F-adsorbed Cu(110) (θ = 11.2 F/nm², initially adsorbate-free surface), surface area of 0.72 nm² per cell by r2SCAN+rVV10 (remark: a rebuilt layer, which a real surface needn't reach; from a provisional projection) => bond-averaged F-Cu ICOHP for added F atoms with Cu coordination number 3 -1.15 eV, mean ICOBI per F–Cu bond, added F with 3 Cu neighbors 0.13